First-principles data

Nb2V3Mo (R-3m), -3% biaxial strain in the (0001) plane by PET-OMAD-S (machine-learned potential) => volume per atom 15 Å³/atom
TaW₅Mo₄ (P4/mmm, #123), +1.5% biaxial strain parallel to (001) by PET-OMAD-S (machine-learned potential) => volume per atom 16 Å³/atom
LiPt₄Ni₂Pd₂ (Imm2, #44) by PET-OMat-S (machine-learned potential) => volume per atom 14 Å³/atom
HfZrTaTe₆ (R3, #146) by optB88-vdW => volume per atom 30 Å³/atom
UCaO₄ (R3̄m, #166) by PET-OMat-S (machine-learned potential) => volume per atom 13 Å³/atom
Fe₂Co₂Ni (R3m, #160), -1.2% biaxial strain parallel to (0001) by DFT (PBEsol) => volume per atom 11 Å³/atom
InGa₂Al₃As₆ (P3m1, #156) by PET-OMat-S (machine-learned potential) => volume per atom 25 Å³/atom
Rb₂K₂ZnP₂ (R3̄m, #166), uniaxially strained by +1.2% along [11̄00] by hybrid DFT (HSE06) => volume per atom 37 Å³/atom